First-principles data

## cesium barium strontium chloride Cs2BaSrCl6 (P4/m)
PET-OMat-S+D3(BJ) (machine-learned potential) results
remark: doubtful: the cell and its end members may not have kept one structure
energy of mixing ΔE_mix (reference states: CsSrCl3 and CsBaCl3, both in space group P4/mbm): 4.716 meV per atom